DFT results

compound, space group, case, method, remark, result
TiCoPtAl, F-43m, +2.4% uniaxial strain along [001], WC, -, orbital magnetic moment of the most magnetic element 0.024 μB; elastic strain energy -1.046 meV/atom; uniaxial normal stress (compression negative) -0.875 GPa
tetragonal vanadium ruthenium platinum silicide (V2RuPt3Si4), #115, at 15 GPa, r2SCAN+SOC, -, magnetic moment per atom 0.30 μB per atom
C6H5BrN2, P-1, at 4 GPa, rVV10, doubtful, electron effective mass m* 1.34 m₀
monoclinic Cu2CdSnSeTe3, #8, -3% uniaxial strain along [100], r2SCAN, -, cell volume per atom 28.4 Å3/atom
tetragonal intermetallic MnNi6Zn, #123, -, SevenNet-l3i5 (machine-learned potential), without LO-TO splitting, maximum zone-center phonon frequency (no LO-TO splitting) 257 1/cm
tetragonal intermetallic TaAl8, #139, -, PET-OMat-S (machine-learned potential), -, enthalpy of formation -0.05 eV atom⁻¹
cubic intermetallic Au2CuSn, #225, -, r2SCAN+rVV10, -, DOS near EF (about ±0.2 eV) 0.257 states/eV per atom; Fermi velocity averaged over the Fermi surface 9.732 10⁵ m/s
Ga4As3Bi, P-43m, -, SCAN0, -, theoretical lowest direct band-gap energy E_dir 1.003 eV